Computed values

crystal & space group & system & theory & remark & result \\
\hline
amorphous Al2O3 on amorphous SiO2 & - & O atom (bonded to 1 H at 0.97 Å and 2 Si at 1.71 to 1.76 Å; bonded to the added H; 2.3 Å into the amorphous SiO2 from the interface) at interstitial H (charge +1; 3.3 Å into the amorphous SiO2 from the interface) in a stack & r2SCAN ΔSCF on HSE06 geometries & atoms' shifts narrowly missed their lab check; one small model of the interface; includes this model's interface dipole & ΔE$_{B}$(O 1s) referenced to the average line position inside the a-Al$_{2}$O$_{3}$ layer without the defect 4.44 eV \\
AlAs & #216 & under hydrostatic tension & r2SCAN meta-GGA & - & separation of the aluminum–arsenic neighbours most extended by the load under a mean linear strain of 0% 2.457 Å; separation of the aluminum–arsenic neighbours most extended by the load under a mean linear strain of 0.8% 2.477 Å; separation of the aluminum–arsenic neighbours most extended by the load under a mean linear strain of 2% 2.507 Å; separation of the aluminum–arsenic neighbours most extended by the load under a mean linear strain of 4% 2.556 Å; separation of the aluminum–arsenic neighbours most extended by the load under a mean linear strain of 6% 2.605 Å; separation of the aluminum–arsenic neighbours most extended by the load under a mean linear strain of 8% 2.654 Å \\
Mo(110), with half a layer of O in threefold hollows (2×1) & - & one impact of a neutral 15 eV Ar atom, incident along the normal, aimed at a point 0.1 Å from the highest Mo atom, on a line that passes 1.77 Å from O 1.1 Å above the top and 1.78 Å from O 1.1 Å above the top, slab at 0 K & r2SCAN molecular dynamics & not checked against measurements; one trajectory, not a mean & number of substrate bonds left broken 0.00 \\
AlI$_{3}$ on the Al/Co-terminated (110) surface of CoAl at an initial CO coverage of 6.6 nm⁻² & - & cell cross-section 0.91 nm^2 & RPBE//rev-vdW-DF2 & the same calculation in rev-vdW-DF2 missed its lab check on clean surfaces & surface binding energy of the adsorbate, E$_{b}$ (negative if bound) 0.21 eV \\
Si & - & gold–nitrogen complex (Au$_{Si}$–N$_{Si}$), total magnetic moment 1 μB for q = +1 and 2 μB for q = 0 & r2SCAN meta-GGA & the spin is unsure; the carrier changes its orbital on the way; from an extrapolated curve; such barriers missed their lab check, and real ones can be far lower & classical barrier for electron capture at charge state +1 (configuration-coordinate diagram) 1.22 eV; classical activation energy for hole capture at charge 0, from the CC diagram 0.00 eV \\
a free-standing (001) film of 6 cation layers cut from monoclinic (P21/c) HfO2 & - & 2×1 cell, bare, doped with 1 Zr for Hf per 53 Å² cell, dopants in the second cation layer & r2SCAN+rVV10 & not checked against measurements & mean bond-vector displacement upon doping in cation plane 1 from the face nearest the dopants 0.01 Å; mean bond-vector displacement upon doping in cation plane 2 from the face nearest the dopants 0.01 Å; mean bond-vector displacement upon doping in cation plane 3 from the face nearest the dopants 0.01 Å; mean bond-vector displacement upon doping in cation plane 4 from the face nearest the dopants 0.00 Å; mean bond-vector displacement upon doping in cation plane 5 from the face nearest the dopants 0.00 Å; mean bond-vector displacement upon doping in cation plane 6 from the face nearest the dopants 0.00 Å \\
α-AlF3(01-12) with one added AlF3 unit & - & reaction Al* + N2H4(g) → Al(N2H4)* at the added Al atom (originally bonded to 5 F), 1.92 nm² cell & r2SCAN+rVV10 & not checked against measurements; a state may be metastable & ligand uptake energy (negative = exothermic) -2.26 eV \\
beta-Si3N4 & P63/m & B on Si's site next to Si on N's site, on the N site with 3 Si neighbours at a mean 1.73 Å, net spin 0 μB at charge 0 and 1 μB at charge -1 & HSE06 hybrid DFT & the same atoms are lower as another defect; one charge is never the lowest (negative U); such barriers missed their lab check, and real ones can be far lower & Marcus electron-capture barrier, q = 0 0.01 eV \\
clean Ge(100)-p(2×2) with buckled dimers & - & one impact of a neutral 15 eV Ar atom, 0° incidence, aimed 0.1 Å from the midpoint of the widest opening between the uppermost atoms, line of flight 1.88 Å from a Ge atom lying 1.6 Å beneath the top and 0.26 Å from another Ge atom lying 3.0 Å beneath the top, T$_{slab}$ = 0 K, depths below the topmost host atom (negative above) & r2SCAN molecular dynamics & one trajectory, not a mean & E$_{k}$(slab) after 1.3 fs 0.00 eV; E$_{k}$(slab) after 8.9 fs 0.00 eV; E$_{k}$(slab) after 16.6 fs 0.00 eV; E$_{k}$(slab) after 24.3 fs 0.01 eV; E$_{k}$(slab) after 32.4 fs 0.06 eV; E$_{k}$(slab) after 41.9 fs 0.65 eV \\
hydroxylated monoclinic HfO$_{2}$($\bar{1}$11) slab carrying 2.3 bridging and 2.3 terminal OH groups per square nanometer & - & band of the Mo-O stretch of O bonded to three Hf and Mo (mixed with the symmetric Mo-F stretch of F bonded to Hf and Mo; one mode per cell) at the reacting site after the step O-H* + MoF6 → O-MoF5* + HF, supercell cross-section 1.3 nm² & r2SCAN+rVV10 & not checked against measurements; other bonds also changed, which the equation doesn't show; the product may have lower forms & IR band intensity per simulation cell (electric field along the surface normal) 180 km/mol \\
amorphous indium-zinc oxide (5:1 In:Zn) & - & O atom (neighbours Zn at 2.00 Å (which has 4 O), In at 2.11 Å (5 O), In at 2.19 Å (6 O), In at 2.41 Å (5 O); 3.24 Å from the defect) at an O vacancy (charge 0; the missing O was bonded to 3 In; nearest metals In at 1.7 Å, In at 1.8 Å, In at 2.1 Å, In at 3.5 Å and In at 3.8 Å) & HSE06 on r2SCAN geometries & such values missed their lab check; a learned potential made the glass; it may ionize in a larger cell & ¹⁷O QCC (C_Q) 1.24 MHz; η (EFG) 0.36 \\
surface obtained by adding 4.4 O atoms per nm² to bare Al(110) & - & recoil ejection of AlO from the surface, kick along the outward normal to the entire AlO group with the ligands it shares with neighbours, 1 Al–Al, 3 Al–O and 1 O–Al surface bonds, Al 0.94 Å beneath the top atom, cell area 0.90 nm², 0 K & RPBE on r2SCAN geometries & the same calculation in r2SCAN missed its lab check on differences between elements' cohesive energies & rigid separation energy of neutral AlO from the surface (no atoms relaxed) 8.58 eV \\
α-quartz SiO$_{2}$ & #154 & carbon–sodium complex (C$_{O}$–Na$_{i}$), charge 0, spin 1/2, about C1 symmetry, nucleus: Si with 3 O at 1.61 to 1.64 Å and 1 C at 1.82 Å, 1.82 Å from the atom with the most spin & PBEsol on HSE06 geometries & - & spin-up minus spin-down electron count in the atom's Voronoi cell 0.018 electrons \\
single W adatom on the Cu(111) surface whose outermost layer is one-quarter Ga & - & - & RPBE & the same calculation in r2SCAN+rVV10 missed its lab check on metal adatoms; functionals disagree on its spin; the added element's arrangement is assumed & energy of adsorption from the free atom (negative for stable adsorption) -2.673 eV \\
NiSi$_{2}$ & - & non-close-packed step running along [11$\bar{2}$] on the (111) surface, C1 (fluorite), unreconstructed, vicinal plane: (375), terrace: 9.5 Å wide with a complete Si-Ni-Si top layer, step: one layer high, edge: most stable in PBEsol at the centre of the chemical potential window, lowest coordination number: 5 (Si), excess over bulk and terraces: 1 Si per period, site: Si with coordination number 7 within 2.80 Å & DFT (PBEsol) & - & outward displacement from the bulk position normal to the vicinal surface 0.00 Å; mean bond strain with respect to the bulk crystal -0.5 % \\
reaction AlH3(N(CH3)3)* → AlH2(N(CH3)3)* + H* on Al/Rh-terminated RhAl(110) precovered with 15.8 Al per nm² & - & cell cross-section 1.01 nm^2 & RPBE//rev-vdW-DF2 & the surface itself rearranges; an adsorbed state may be short-lived; the barrier may be too high, as the path starts above the reactants' lowest state & forward barrier E$_{a}$,fwd, referenced to the adsorbed reactant 0.54 eV \\